DFT results

compound	space group	system	functional	result
Fe8Co2Ga	C2/m	(112) face	DFT-r2SCAN	surface energy 2.37 J/m²
tetragonal lanthanum vanadate	-	-	phonons at Γ and the response to a field (r2SCAN)	static permittivity, as AMSET was given it 12.0; polar phonon's effective energy 53 meV